Computed values

Crystal, Symmetry, Case, experimental value, Functional, Remark, CBM effective mass [m_0]
SrSi4O9, P321, -, -, "HSE06 with spin-orbit coupling where it matters, over all directions", -, 0.53
CdMg4O5, "R-3m, no. 166", -, -, "HSE06 with spin-orbit coupling where it matters, over all directions", -, 0.51
strontium zincate (SrZnO2), "Pnma, no. 62", -, -, "HSE06 with spin-orbit coupling where it matters, over all directions", -, 0.35
PtNaAsSeS, "P2_1, no. 4", -, -, "r2SCAN, over all directions", -, 0.57
chalcopyrite CuAlS2, I-42d, -, "electron mass 0.12 m_e (single crystal, exciton reflectivity analysis)", "r2SCAN, without spin-orbit coupling, over all directions", -, 0.41
strontium monohydrogen phosphate (SrHPO4), "P-1, no. 2", -, -, "HSE06 with spin-orbit coupling where it matters, over all directions", -, 0.47
CdLi2GeS4, "I-4, no. 82", -, -, "r2SCAN, without spin-orbit coupling, over all directions", -, 0.81
ZnSiN2, P3m1, -, -, "r2SCAN, without spin-orbit coupling, over all directions", -, 0.28
AgLu2NaO4, "P-3m1, no. 164", -, -, r2SCAN+rVV10, -, 0.79
orthorhombic BIBO, -, -, -, r2SCAN, -, 1.89
HfTe3O8, "Ia-3, no. 206", carriers: electrons, -, "HSE06 with spin-orbit coupling where it matters, over all directions", -, 1.05
Si2O3Cl2, "I2_13, no. 199", -, -, "HSE06 with spin-orbit coupling where it matters, over all directions", -, 0.53
gallium(III) arsenate (GaAsO4), "Cmcm, no. 63", -, -, r2SCAN+rVV10, -, 0.33
TcMo2PaIn17O36, "P1, no. 1", carriers: electrons, -, "HSE06 with spin-orbit coupling where it matters, over all directions", without spin-orbit coupling, 7.91
Pb2BaO3, "P-3, no. 147", -, -, "r2SCAN, over all directions", -, 2.00
Zn3Mg7O10, "Pmmn, no. 59", carriers: electrons, -, "HSE06 with spin-orbit coupling where it matters, over all directions", -, 0.51
Ga2Mg3BaGe2O10Cl2, "C2, no. 5", carriers: electrons, -, "HSE06 with spin-orbit coupling where it matters, over all directions", -, 0.38
OsDy6O12, "R-3, no. 148", -, -, r2SCAN+rVV10, -, 5.57
SrGa12O19, P63/mmc, -, -, r2SCAN, -, 0.29
AlGaO3, "Pna2_1, no. 33", -, -, r2SCAN+rVV10, -, 0.34
SiC, Pnma, -, SiC (phase not stated): electron mass 0.6 m_e (mean value), "r2SCAN, without spin-orbit coupling, over all directions", -, 0.38
magnesium hafnate (MgHfO3), "R3c, no. 161", -, -, "HSE06 with spin-orbit coupling where it matters, over all directions", -, 0.86
AlHoTeO6, "P312, no. 149", -, -, r2SCAN+rVV10, -, 0.54
Be3MgS4, "P6_3mc, no. 186", -, -, r2SCAN, -, 0.48